Computed values

monoclinic ZrO$_{2}$, tantalum–strontium complex (Ta$_{\mathrm{Zr}}$–Sr$_{\mathrm{Zr}}$), charge -2, spin 1/2, about C1 symmetry, nucleus: Zr with 7 O at 1.99 to 2.32 Å, 3.92 Å from the atom with the most spin by hybrid DFT (HSE06) (remark: hardly checked against measurements for such a metal; the isotropic part lacks core polarization) → axial ⁹¹Zr hyperfine coupling b (A∥ = a + 2b) 1.16 MHz